DFT-PBEsol run on diffusion of the Si self-interstitial along the Σ5 (310)[001] symmetric tilt grain boundary in fluorite CoSi2 (remark: not checked against measurements; the defect's lowest form includes an antisite, and might come apart; a path might leave an antisite behind) finished: migration energy barrier in the [001] direction = 1.46 eV
DFT (r2SCAN) run on TiN (Fm-3m), Be migration by the vacancy mechanism, on Ti's site, paired with a vacancy of Ti (remark: not checked against measurements; activation energies built on it missed their lab check) finished: migration barrier in all three dimensions = 3.08 eV, highest transition-state energy among the impurity hops, referenced to the ground-state impurity–vacancy complex = 3.08 eV
RPBE on r2SCAN geometries run on W (Im-3m), Cd migration by the vacancy mechanism, on W's site, paired with a vacancy of W (remark: not checked against measurements) finished: migration barrier in all three dimensions = 1.87 eV, highest transition-state energy among the impurity hops, referenced to the ground-state impurity–vacancy complex = 0.44 eV, impurity–vacancy binding energy (positive if attractive) = 0.67 eV
RPBE on r2SCAN geometries run on Ti5Si3 (P63/mcm), Nb migration by the interstitial mechanism (remark: not checked against measurements) finished: diffusion barrier along [001] = 0.89 eV, migration barrier in all three dimensions = 3.01 eV, dissolution energy of Nb at the rate-limiting saddle point (reference: bulk niobium) = 3.68 eV, energy cost of the true interstitial over the most stable form, where it replaces a host atom on its site = 0.27 eV, interstitial migration energy E_m along a path that never takes a substitutional site = 0.62 eV
RPBE on r2SCAN geometries run on IrO2 (P4_2/mnm), interstitial gold (Au_i) diffusion (remark: not checked against measurements; a structure wasn't relaxed in its final electronic state) finished: diffusion barrier along [001] = 0.08 eV, migration barrier in all three dimensions = 1.81 eV, dissolution energy of Au at the rate-limiting saddle point (reference: bulk gold) = 7.07 eV
PBEsol on r2SCAN geometries run on TaN (P-6m2), Ga migration by the interstitial mechanism (remark: not checked against measurements) finished: migration barrier within the (001) plane = 2.46 eV, upper bound on the 3D migration barrier = 4.20 eV, dissolution energy of Ga at the rate-limiting saddle point (reference: bulk gallium) = 12.87 eV, energy cost of the true interstitial over the most stable form, where it replaces a host atom on its site = 0.82 eV, interstitial migration energy E_m along a path that never takes a substitutional site = 1.99 eV
PBEsol on r2SCAN geometries run on RhAl (Pm-3m), Os migration by the vacancy mechanism, on Rh's site, paired with a vacancy of Rh (remark: not checked against measurements; activation energies built on it missed their lab check) finished: migration barrier in all three dimensions = 4.60 eV, highest transition-state energy among the impurity hops, referenced to the ground-state impurity–vacancy complex = 4.60 eV
DFT (r2SCAN) run on theta-Al2O3, interstitial gold (Au_i) diffusion, path: the lowest for long-range travel along one line, charge +1 (remark: not checked against measurements) finished: E_m = 0.41 eV
PBEsol on r2SCAN geometries run on Ir (Fm-3m), osmium diffusing by the vacancy mechanism, substitutional on the Ir site, paired with V_Ir (remark: not checked against measurements) finished: migration barrier in all three dimensions = 3.34 eV, highest transition-state energy among the impurity hops, referenced to the ground-state impurity–vacancy complex = 3.34 eV, impurity–vacancy binding energy (positive if attractive) = -0.03 eV
DFT (r2SCAN) run on wurtzite BeO, interstitial fluorine (F_i) diffusion, path: the lowest for long-range travel, charge +1 (remark: not checked against measurements) finished: E_m = 2.22 eV
DFT-PBEsol run on cubic BAs (F-43m), interstitial titanium (Ti_i) diffusion, path: the lowest for long-range travel, charge +1 (remark: a change of spin could lower the barrier; not checked against measurements) finished: E_m = 3.40 eV, pressure derivative of the migration barrier, dE_m/dP = 6.3 Å³, strain derivative of the migration barrier for biaxial strain in the (001) plane (tensile positive), minimum over orientations = -88 meV/%, maximum ∂E_m/∂ε_biax over orientations, (001) plane, tensile strain positive = -70 meV/%, minimum strain derivative of the migration barrier over orientations, uniaxial stress along [110] (tensile strain positive) = -118 meV/%, max. dE_m/dε over orientations (uniaxial stress ∥ [110], tensile ε > 0) = 49 meV/%
PBEsol on r2SCAN geometries run on WC (P-6m2), bismuth diffusing by the vacancy mechanism, substitutional on the C site, paired with V_C (remark: not checked against measurements; activation energies built on it missed their lab check) finished: migration barrier within the (001) plane = 4.12 eV, upper bound on the 3D migration barrier = 5.50 eV, highest transition-state energy among the impurity hops, referenced to the ground-state impurity–vacancy complex = 4.12 eV